First-principles data

C14H15N5O [P-1] by r²SCAN+rVV10 shifted to the HSE06 gap → calculated absorption onset relative to the band gap 0.04 eV, energy at which direct absorption first reaches 10 per micrometre 2.24 eV, direct optical absorption coefficient α at λ = 589 nm 0.00 per μm, maximum theoretical PV efficiency for a 0.5-micrometer-thick absorber (direct absorption only) 18.1 %
Ca3ZnCoO6 [C2/c] by r²SCAN+U → Néel temperature TN 2.5 K, TMF 3.8 K, asymptotic Curie temperature -1.6 K, magnon bandwidth 2.6 meV, speed of the fastest magnons 1.2 km s⁻¹, minimum magnon velocity v_min 0.47 km s⁻¹